Calculated properties

PET-MAD corrected by r2SCAN, by classical dynamics run on Pb₂ZnF₆ (space group Cmce), element: F, temperature: 800, vacancies: 0 finished: F diffusion activation energy E_a (pristine crystal, MD with a DFT-corrected MLIP) = 2.10 eV
PET-MAD corrected by r2SCAN, by classical dynamics run on CsBi₃F₁₀ (space group Fm3̄m), element: F, temperature: 800, vacancies: 0 finished: F diffusion activation energy E_a (pristine crystal, MD with a DFT-corrected MLIP) = 0.59 eV